First-principles data

Crystal & Functional & Remark & Thermodynamic threshold (T = 0 K) [eV] \\
\hline
gas-phase dissociative electron attachment e⁻ + HfCl3(NHMe) → HfCl2(NHMe) + Cl⁻ & r²SCAN-D4//ωB97X-D3(BJ) & not checked against measurements & 1.72 \\
the gas-phase dissociative ionization e⁻ + TiCl(NMe2) → Ti(NMe2)⁺ + Cl + 2 e⁻ & B2GP-PLYP-D3(BJ)//ωB97X-D3(BJ) & not checked against measurements; an electronic state is unsure & 11.06 \\